Formula	Case	Theory	Remark	Result
vacuum-separated HfO₂ (011) slab containing 8 cation planes and constructed from the non-centrosymmetric orthorhombic structure (space group Pca2_1)	polar axis [001], 37 Å² surface cell with 1 × (N substituted for O on the P+ surface, H⁺ adsorbed on the P− surface)	r2SCAN+rVV10	not checked against measurements	mean bond length of O bound to 2 cations (at the polarization's negative face) 2.05 Å; mean Bader charge of O bound to 2 cations (at the polarization's negative face) -1.31 e; mean bond length of O bound to 3 cations (at the polarization's negative face) 2.11 Å; mean Bader charge of O bound to 3 cations (at the polarization's negative face) -1.31 e; mean bond length of OH bound to 2 cations (at the polarization's negative face) 2.19 Å; mean Bader charge of OH bound to 2 cations (at the polarization's negative face) -0.71 e
vacuum-separated Hf₀.₅Zr₀.₅O₂ (001) slab containing 2 cation planes and constructed from the non-centrosymmetric orthorhombic structure (space group Pca2_1)	c is the polar axis, cation planes alternate between Hf and Zr, equilibrium in-plane lattice, areas of the original cut, nothing adsorbed, face names follow the as-cut polarization	r2SCAN+rVV10	not checked against measurements; the film left that phase as it relaxed, and what it became depends on the search	mean bond length of O bound to 2 cations (at the polarization's negative face) 1.95 Å; mean Bader charge of O bound to 2 cations (at the polarization's negative face) -1.22 e; mean bond length of O bound to 4 cations (at the polarization's negative face) 2.22 Å; mean Bader charge of O bound to 4 cations (at the polarization's negative face) -1.38 e